According to GGA-PBEsol, CaPt4In2Sn (R-3m) has a bulk modulus B of 125 GPa. At the CHGNet 0.3.0 (machine-learned potential) level, Y2CrAlO6 (P4/mmm) (remark: not the ground state) shows a bulk modulus B of 211 GPa.